With PBEsol ΔSCF on r²SCAN+rVV10 geometries, we obtain for a surface Hf atom (bonded to 6 O, and to S of the adsorbate; 1.1 Å below the adsorbate-free surface's top heavy atom) beside intact adsorbed BuSH on bare m-HfO2(-111) surface (at a coverage of 0.76/nm²) (remark: its lab check passed, but had no case like this; its calibration, in a metal, may not carry over; less sure for a transition metal in a compound) an EB(Hf 4f7/2) (adsorbate-free surface E_vac = 0, calibrated to one experimental line) of 21.37 eV.